With r²SCAN, we obtain for YF3 (space group P63/m) a F_vib(50 K) of 52 meV per atom, a F_vib(100 K) of 51 meV per atom, a F_vib(200 K) of 41 meV per atom, a F_vib(298 K) of 23 meV per atom, a F_vib(600 K) of -72 meV per atom and a F_vib(1000 K) of -255 meV per atom.
With r²SCAN, we obtain for KLa2TaO6 (space group C2/m) a F_vib(50 K) of 56 meV per atom, a F_vib(100 K) of 54 meV per atom, a F_vib(200 K) of 41 meV per atom, a F_vib(298 K) of 21 meV per atom, a F_vib(600 K) of -80 meV per atom and a F_vib(1000 K) of -270 meV per atom.
With r²SCAN, we obtain for LaY₃V₄O₁₆ (space group C222, orthorhombic) a F_vib(50 K) of 71 meV per atom, a F_vib(100 K) of 70 meV per atom, a F_vib(200 K) of 60 meV per atom, a F_vib(298 K) of 44 meV per atom, a F_vib(600 K) of -43 meV per atom and a F_vib(1000 K) of -212 meV per atom.
Calculations on K₄OBr₂ (space group I4/mmm, tetragonal) with r2SCAN+rVV10 yield a F_vib(50 K) of 21 meV per atom, a F_vib(100 K) of 13 meV per atom, a F_vib(200 K) of -16 meV per atom, a F_vib(298 K) of -56 meV per atom, a F_vib(600 K) of -225 meV per atom and a F_vib(1000 K) of -507 meV per atom.
Calculations on Sr₂Al₆O₁₁ (space group Pnnm, orthorhombic) with r²SCAN yield a F_vib(50 K) of 83 meV per atom, a F_vib(100 K) of 82 meV per atom, a F_vib(200 K) of 75 meV per atom, a F_vib(298 K) of 62 meV per atom, a F_vib(600 K) of -11 meV per atom and a F_vib(1000 K) of -160 meV per atom.
Calculations on LaRhSbO₆ (space group P312, trigonal) with r²SCAN yield a F_vib(50 K) of 67 meV per atom, a F_vib(100 K) of 65 meV per atom, a F_vib(200 K) of 55 meV per atom, a F_vib(298 K) of 38 meV per atom, a F_vib(600 K) of -49 meV per atom and a F_vib(1000 K) of -220 meV per atom.
Calculations on Na3POS3 (space group Cmc21) with r²SCAN yield a F_vib(50 K) of 48 meV per atom, a F_vib(100 K) of 45 meV per atom, a F_vib(200 K) of 29 meV per atom, a F_vib(298 K) of 4 meV per atom, a F_vib(600 K) of -112 meV per atom and a F_vib(1000 K) of -324 meV per atom.
With r²SCAN, we obtain for Zn₂SiO₅ (space group Imm2, orthorhombic) a F_vib(50 K) of 79 meV per atom, a F_vib(100 K) of 77 meV per atom, a F_vib(200 K) of 68 meV per atom, a F_vib(298 K) of 51 meV per atom, a F_vib(600 K) of -32 meV per atom and a F_vib(1000 K) of -195 meV per atom.
Calculations on Ba₃LaInSe₆ (space group R-3c, rhombohedral) with r2SCAN+rVV10 yield a F_vib(50 K) of 19 meV per atom, a F_vib(100 K) of 13 meV per atom, a F_vib(200 K) of -15 meV per atom, a F_vib(298 K) of -55 meV per atom, a F_vib(600 K) of -220 meV per atom and a F_vib(1000 K) of -499 meV per atom.
Calculations on BiAl₂S₄ (space group P4/nnc, tetragonal) with r²SCAN yield a F_vib(50 K) of 45 meV per atom, a F_vib(100 K) of 42 meV per atom, a F_vib(200 K) of 26 meV per atom, a F_vib(298 K) of 2 meV per atom, a F_vib(600 K) of -114 meV per atom and a F_vib(1000 K) of -326 meV per atom.
With r²SCAN, we obtain for YAl₃N₄ (space group Cm, monoclinic) a F_vib(50 K) of 84 meV per atom, a F_vib(100 K) of 83 meV per atom, a F_vib(200 K) of 78 meV per atom, a F_vib(298 K) of 67 meV per atom, a F_vib(600 K) of 1 meV per atom and a F_vib(1000 K) of -140 meV per atom.
Calculations on BaAl₂(P₂O₇)₂ (space group P-1, triclinic) with r²SCAN yield a F_vib(50 K) of 99 meV per atom, a F_vib(100 K) of 98 meV per atom, a F_vib(200 K) of 92 meV per atom, a F_vib(298 K) of 80 meV per atom, a F_vib(600 K) of 15 meV per atom and a F_vib(1000 K) of -123 meV per atom.
Calculations on CaHf(SO4)3 (space group R3c) with r²SCAN yield a F_vib(50 K) of 93 meV per atom, a F_vib(100 K) of 91 meV per atom, a F_vib(200 K) of 80 meV per atom, a F_vib(298 K) of 63 meV per atom, a F_vib(600 K) of -19 meV per atom and a F_vib(1000 K) of -180 meV per atom.
With r2SCAN+U, we obtain for FeInF6 (space group R-3) a F_vib(50 K) of 52 meV per atom, a F_vib(100 K) of 49 meV per atom, a F_vib(200 K) of 37 meV per atom, a F_vib(298 K) of 16 meV per atom, a F_vib(600 K) of -88 meV per atom and a F_vib(1000 K) of -283 meV per atom.
With r²SCAN, we obtain for BaLaAgO₃ (space group P2₁/m, monoclinic) a F_vib(50 K) of 40 meV per atom, a F_vib(100 K) of 35 meV per atom, a F_vib(200 K) of 16 meV per atom, a F_vib(298 K) of -13 meV per atom, a F_vib(600 K) of -141 meV per atom and a F_vib(1000 K) of -371 meV per atom.
With r²SCAN, we obtain for ordered Mg₀.₂Cd₀.₈O (space group I4/m, tetragonal) a F_vib(50 K) of 46 meV per atom, a F_vib(100 K) of 44 meV per atom, a F_vib(200 K) of 31 meV per atom, a F_vib(298 K) of 8 meV per atom, a F_vib(600 K) of -100 meV per atom and a F_vib(1000 K) of -302 meV per atom.
With r²SCAN, we obtain for Rb₂TiSi₃O₉ (space group P6₃/m, hexagonal) a F_vib(50 K) of 83 meV per atom, a F_vib(100 K) of 81 meV per atom, a F_vib(200 K) of 71 meV per atom, a F_vib(298 K) of 55 meV per atom, a F_vib(600 K) of -28 meV per atom and a F_vib(1000 K) of -190 meV per atom.
Calculations on B₄C (space group Cm, monoclinic) with r²SCAN yield a F_vib(50 K) of 140 meV per atom, a F_vib(100 K) of 140 meV per atom, a F_vib(200 K) of 138 meV per atom, a F_vib(298 K) of 135 meV per atom, a F_vib(600 K) of 102 meV per atom and a F_vib(1000 K) of 15 meV per atom.
With r2SCAN+rVV10, we obtain for Ba2ZnPN (space group P21/m) a F_vib(50 K) of 33 meV per atom, a F_vib(100 K) of 28 meV per atom, a F_vib(200 K) of 7 meV per atom, a F_vib(298 K) of -24 meV per atom, a F_vib(600 K) of -163 meV per atom and a F_vib(1000 K) of -405 meV per atom.
With r2SCAN+rVV10, we obtain for IO₂F (space group P2₁2₁2₁, orthorhombic) a F_vib(50 K) of 60 meV per atom, a F_vib(100 K) of 57 meV per atom, a F_vib(200 K) of 45 meV per atom, a F_vib(298 K) of 24 meV per atom, a F_vib(600 K) of -77 meV per atom and a F_vib(1000 K) of -267 meV per atom.
With r2SCAN+rVV10, we obtain for SrAg₂SnSe₂S₂ (space group C2, monoclinic) a F_vib(50 K) of 24 meV per atom, a F_vib(100 K) of 16 meV per atom, a F_vib(200 K) of -11 meV per atom, a F_vib(298 K) of -49 meV per atom, a F_vib(600 K) of -211 meV per atom and a F_vib(1000 K) of -484 meV per atom.
With r2SCAN+U, we obtain for MnPtF₆ (space group R-3, rhombohedral) a F_vib(50 K) of 53 meV per atom, a F_vib(100 K) of 51 meV per atom, a F_vib(200 K) of 38 meV per atom, a F_vib(298 K) of 16 meV per atom, a F_vib(600 K) of -89 meV per atom and a F_vib(1000 K) of -284 meV per atom.
Calculations on TiAuAl (space group P6₃/mmc, hexagonal) with r²SCAN yield a F_vib(50 K) of 34 meV per atom, a F_vib(100 K) of 30 meV per atom, a F_vib(200 K) of 11 meV per atom, a F_vib(298 K) of -19 meV per atom, a F_vib(600 K) of -151 meV per atom and a F_vib(1000 K) of -385 meV per atom.
Calculations on CaAlSiO₄(OH) (space group P2₁2₁2₁, orthorhombic) with r²SCAN yield a F_vib(50 K) of 112 meV per atom, a F_vib(100 K) of 112 meV per atom, a F_vib(200 K) of 108 meV per atom, a F_vib(298 K) of 98 meV per atom, a F_vib(600 K) of 40 meV per atom and a F_vib(1000 K) of -87 meV per atom.